Simulation summary

Task: estimate the DFT-r2SCAN result for Pr2AlCrO6 in R-3 (remark: 4f moments left out).
Answer: net magnetic moment 0.00 μB per atom

Q: What does DFT-r2SCAN give for BaLaMnFeO6 in P4/nmm?
A: The net magnetic moment is 0.00 μB per atom.

Q: What does r²SCAN+rVV10 give for Rb3MgH5 in I4/mcm?
A: The net magnetic moment is 0.00 μB per atom.

Q: What does r²SCAN+rVV10 give for Hf2TeBr6 in P-1?
A: The net magnetic moment is 0.00 μB per atom.